Q: What does r2SCAN+rVV10 shifted to the HSE06 gap give for C₇H₇N₃OS (space group P1̄)?
A: The refractive index at 589 nm in a direction 22° from the b axis is 1.55, the refractive index n for 589 nm light polarised almost normal to the a–b plane is 2.01 and the real part of the refractive index at 589 nm with the electric field 26° off the a axis is 2.12.

Task: estimate the r2SCAN result for SrAu₂S₄O₁₆ (space group C2/c).
Answer: effective mass of electrons along the crystallographic a axis 6.2 m_e and electron effective mass along the b axis 15 m_e

Q: What does r2SCAN+rVV10 give for RhCaSr₃ (space group C222₁)?
A: The volume-normalized absorption cross section of a small nanosphere in water (400–700 nm) is 44 μm²/μm³ and the volume-normalized absorption cross section of a small nanosphere in water (700–1350 nm) is 8.7 μm²/μm³.

Task: estimate the r2SCAN + SOC result for C₁₉H₁₀ClNO₄ (space group Cc).
Answer: VB spin splitting 0.00 meV and conduction band spin-splitting energy 0.00 meV

Q: What does r2SCAN give for Zn₆Au₃La₂ (space group P6̄2m)?
A: The theoretical E_gap is 0.0 eV.

Q: What does r2SCAN give for Al₂GaMgBa (space group Imm2)?
A: The theoretical E_gap is 0.0 eV.

Q: What does r2SCAN give for In₃Ba₉N₂ (space group P3̄m1)?
A: The nearest-neighbour Ba–N distance is 2.58 Å and the nearest-neighbour Ba–In distance is 3.96 Å.

Q: What does r2SCAN give for Pt₃Mg₂Si (space group R3̄m)?
A: The cell volume per atom is 16 Å^3/atom.